Computed values

At the transition-state theory on r2SCAN+rVV10 level, the reaction Ge-H* + SiMe3(NMe2) → Ge-NMe2* + SiHMe3 (SiMe3(NMe2) = (dimethylamino)trimethylsilane) on Ge(100)-(2×1) with H-Ge-Ge-H surface dimers (one H per dimer atom) (1.28 nm² cell, gas at 10 Pa) (remark: this method missed its lab check on sticking probabilities; with estimated vibrations) shows a log10 of the prefactor of the reaction from the adsorbed state in s⁻¹ (250 °C) of 11.0 and a log10 of the rate constant of the reaction from the adsorbed state in s⁻¹ (250 °C) of -4.7.

At the rev-vdW-DF2 level, CH3CHNCH3(ads) → CH3CNCH3(ads) + H(ads) on Al-terminated RuAl(100) (remark: not checked against measurements) shows a reaction energy (each species adsorbed separately) of 0.00 eV.

According to LAK ΔSCF on r2SCAN geometries, an O atom (of a hydroxyl; neighbours Ga at 1.84 Å (which has 4 O), In at 2.12 Å (5 O); H at 1.042 Å; 1.04 Å from the defect) at interstitial H (charge +1; as a hydroxyl; nearest metals Ga at 2.3 Å, In at 2.7 Å, In at 2.8 Å, Ga at 2.8 Å and In at 3.0 Å) in InGaZnO4 in the amorphous state (remark: a learned potential made the glass; without the cell's charged background, about 0.2 eV higher per unit of positive charge) has a core-level O 1s binding-energy shift (relative to its element's mean in the defect-free film) of 1.42 eV.

At the ωB97X-D3(BJ) level, gaseous Zn(NCO)2⁻ (doublet, anion of: bis(isocyanato)zinc) shows a zero-point energy of 0.684 eV, a lowest harmonic wavenumber of 25 cm-1 and a highest harmonic wavenumber of 2316 cm-1.

According to rev-vdW-DF2, B2 adsorbed on the Al/Co-terminated CoAl(110) surface (remark: the surface itself rearranges) has a net Bader charge on the adsorbate of -1.87 e, a work function change on adsorption (one adsorbate per 0.91 nm²) of -0.24 eV and a highest harmonic wavenumber of the adsorbate of 846 cm-1.

According to HSE06 on r2SCAN+rVV10 geometries, polar orthorhombic (Pca21) ZrO2 with Ca on 3.12% of the cation sites and compensating vacancies on 1.56% of the O sites ((111) film at -2% biaxial strain, one quasi-random Zr31CaO63 cell, uniform polarization reversal with the polar and spacer layers swapping roles) (remark: not checked against measurements) has a switching barrier of 33.3 meV per formula unit.

At the a collision-limit estimate on ωB97M-V//PBE0-D3(BJ) level, the gas-phase reaction Fe(CO)4(OH2) → Fe(CO)4 + H2O (remark: not checked against measurements; unsure, as CCSD(T) disagrees; a ground state's spin is unsure; at the collision or kT/h limit) shows a log10 of an upper bound on the high-pressure rate constant in s⁻¹ (200 °C) of 13.0, a log10 of an upper bound on the high-pressure rate constant in s⁻¹ (300 °C) of 13.1 and a log10 of an upper bound on the high-pressure rate constant in s⁻¹ (400 °C) of 13.1.

At the CCSD(T)//ωB97X-D3(BJ) level, gaseous TiMeF3 (name: trifluoro(methyl)titanium) (remark: not checked against measurements) shows a vertical ionization energy of 11.25 eV, an adiabatic ionization energy of 10.33 eV, a vertical electron affinity of 0.48 eV, an adiabatic electron affinity of 1.28 eV and an anion vertical detachment energy of 2.00 eV.

According to r2SCAN molecular dynamics, the recoil ejection of F from the surface of F-modified Cu(111) (1.5 F nm⁻² added to the bare surface) (kick along the outward normal to the F atom, which has 3 F-Cu bonds to the surface and is outermost, 0.66 nm² cell at 0 K, one trajectory after a recoil of 4.365 eV) (remark: may be off, as the trajectory didn't conserve energy well; the fragment may still share charge with the slab where its flight was stopped) has a force pulling the F back (at 8.25 fs) of 2.03 eV/Å, a force pulling the F back (at 17.72 fs) of 2.00 eV/Å, a force pulling the F back (at 27.1 fs) of 1.42 eV/Å and a force pulling the F back (at 40.57 fs) of 0.60 eV/Å.

According to r2SCAN+SOC, LiCu2Ge [Fm-3m, No. 225] (remark: not checked against measurements) has a ballistic conductance per area (across the (001) plane) of 0.814 ×10¹⁵ S/m², a ballistic conductance per area (across the (110) plane) of 0.793 ×10¹⁵ S/m², a ballistic conductance per area (across the (111) plane) of 0.809 ×10¹⁵ S/m² and a ballistic conductance per area (mean over all planes) of 0.804 ×10¹⁵ S/m².

According to ωB97M-V//r2SCAN+rVV10, (cyclopentadienyl)tris(dimethylamido)zirconium adsorbed on amorphous SiO2 with 4.1 OH per nm² (1.45 nm² cell) (remark: not checked against measurements; one patch of a glass that a learned potential made; the slab has a lower form) has a molecular adsorption energy (negative if bound) of -1.31 eV.

At the optB88-vdW//r2SCAN+rVV10 level, the reaction MoCl5 → MoCl4* + Cl* at a full inhibitor layer of butylsilane (bound by SiH3(nBu) + H* → SiC4H11* + H2; 2.7 per nm²), less one molecule per cell, on amorphous Al2O3 with 7.2 OH per nm² (1.11 nm² cell) (remark: not checked against measurements; from a constrained structure, not a true saddle; one patch of a glass that a learned potential made; the constraint may raise the top; the slab has a lower form) shows a transition-state energy (relative to the separated reactants) of -1.00 eV, an activation barrier (from the adsorbed state) of 0.35 eV and a shift of the transition-state energy by the inhibitor (inhibited less uninhibited surface, each at its best site) of 0.59 eV.